* CaMg2Sb2(0001) [P-3m1]/CaCl2(110) [Pnnm] junction: r²SCAN+rVV10 work of separation 0.334 J/m2, shortest interatomic distance across the interface 2.52 Å, dipole potential step across the interface -0.230 eV
* Pnma Cs2S(001) on Pm-3m SrTiO3(100): r²SCAN+rVV10 work of separation 0.552 J/m2, shortest interatomic distance across the interface 2.37 Å, dipole potential step across the interface -1.65 eV
* Mg(0001) deposited on LaOCl(001) (matlockite structure): r²SCAN+rVV10 with HSE06 band edges barrier height ΦBn 1.23 eV
* LaMg2(100) [Fd-3m]/MgO(100) [Fm-3m] junction: r²SCAN+rVV10 (remark: this method failed a lab check: work of separation) work of separation 0.632 J/m2
* Pd16S7(110) [I-43m]/C(110) [Fd-3m] Schottky contact: r²SCAN+rVV10 with HSE06 band edges (remark: this method failed a lab check: a barrier's change between two metals on one substrate) barrier height ΦBn 3.97 eV, barrier height ΦBp 1.34 eV
* TaNi2(001) [I4/mmm]/TiC(100) [Fm-3m] junction: r²SCAN+rVV10 work of separation 4.56 J/m2, shortest interatomic distance across the interface 1.87 Å, ΔΦ (TaNi2 relative to TiC) 0.682 eV
* CdBr2(0001) [P63mc]/YF3(101) [Pnma]: r²SCAN+rVV10 with HSE06 band edges valence band discontinuity ΔEv (positive if higher in CdBr2) 2.84 eV, conduction band discontinuity ΔEc (positive if higher in CdBr2) -3.58 eV
* R-3c GaF3(0001) on Pn-3m SiC2N4(111): r²SCAN+rVV10 with HSE06 band edges valence band discontinuity ΔEv (positive if higher in GaF3) -5.18 eV, conduction band discontinuity ΔEc (positive if higher in GaF3) -2.98 eV
* monolayer MoSi2N4 on Cd(10-10): r²SCAN+rVV10 vacuum level with the sheet relative to that without it -0.351 eV
* Sn(100) [I41/amd]/C(0001) [P63/mmc] junction: r²SCAN+rVV10 work of separation 0.375 J/m2, shortest interatomic distance across the interface 3.66 Å, ΔΦ (Sn relative to C) -0.167 eV
* Al(111) [Fm-3m]/TiSe(10-10) [P63/mmc] junction: r²SCAN+rVV10 work of separation 0.996 J/m2, shortest interatomic distance across the interface 2.45 Å, ΔΦ (Al relative to TiSe) 0.173 eV
* I4/mmm NbGa3(001) on C2/c Bi2Ti4O11(100): r²SCAN+rVV10 with HSE06 band edges (remark: this method failed a lab check: a barrier's change between two metals on one substrate) barrier height ΦBn 0.431 eV, barrier height ΦBp 3.13 eV